DFT results

DFT-HSE06 gives intermetallic LaScGa₂ (space group #123) (uniaxial strain ∥ [001]: -0.5%) (remark: without LO-TO splitting) a highest optical phonon frequency at Γ of 205 cm^-1.

DFT-PBEsol gives Ba2Sr2O3 (space group Cmm2) a V/N of 28.1 A^3/atom.

DFT-r2SCAN gives tantalum diboride (space group #194) an electronic DOS in a window of about ±0.4 eV centered on the Fermi energy of 0.099 states/eV per atom.

DFT-PBEsol gives Ge₁₁Si₅ (space group #156) a lowest zone-centre optic mode frequency (negative when imaginary) of 33.61 cm^-1, a lattice thermal conductivity (κ_xx + κ_yy + κ_zz)/3 at room temperature of 29.63 W m-1 K-1, a basal-plane (⊥ c) lattice thermal conductivity at room temperature of 35.32 W m-1 K-1, a lattice thermal conductivity parallel to c (300 K) of 18.25 W m-1 K-1 and a mean phonon thermal conductivity κ_ph at room temperature, excluding phonon-isotope scattering of 32.49 W m-1 K-1.

DFT-PBEsol predicts that ZrNbCSn (space group P-3m1) has a lowest zone-centre optic mode frequency (negative when imaginary) of 74.33 cm^-1, a basal-plane ρ_e-ph at room temperature of 15.58 uOhm cm, a ρ_c (phonon-limited, 300 K) of 59.95 uOhm cm, a λ_e-ph of 0.393 and an electronic MFP λ_e (T = 300 K) of 8.195 nm.

DFT-HSE06 predicts that Au₂In₂Sb (gold indium antimonide) (space group #164) (uniaxial strain ∥ [112̄0]: -4.5%) has a lowest zone-centre optic mode frequency (negative when imaginary) of 49.66 cm^-1.

DFT (LDA) gives NaLiH4O2BrI (space group Pm) (at 8 GPa) a low-frequency dielectric constant of 6.4.

DFT-HSE06 gives intermetallic Mg₂RuGa₃ (space group #166) an electronic DOS in a window of about ±0.4 eV centered on the Fermi energy of 0.308 states/eV per atom.

DFT-PBEsol predicts that AgAuAl2O4 (space group P-6m2) (+1% uniaxial strain along [0001]) has a V/N of 11.1 A^3/atom.

DFT-r2SCAN predicts that BeCd₂Se₃ (beryllium cadmium selenide) (space group #156) has a lowest zone-centre optic mode frequency (negative when imaginary) of 22.67 cm^-1, a lattice thermal conductivity (κ_xx + κ_yy + κ_zz)/3 at room temperature of 2.049 W m-1 K-1, a basal-plane (⊥ c) lattice thermal conductivity at room temperature of 2.125 W m-1 K-1 and a mean phonon thermal conductivity κ_ph at room temperature, excluding phonon-isotope scattering of 2.077 W m-1 K-1.

HISS predicts that Ni₁₀SnSb (nickel tin antimonide) (space group #12) has a V/N of 11.6 A^3/atom.

DFT-PBEsol gives Mn3NiAs (space group P-4m2) (on the lattice of Mn3PtAs) an electronic DOS in a window of about ±0.4 eV centered on the Fermi energy of 0.829 states/eV per atom, an ω_max(Γ) of the simulation cell of 269.9 cm^-1 and a largest local magnetic moment (spin contribution) of 3.148 Bohr magnetons.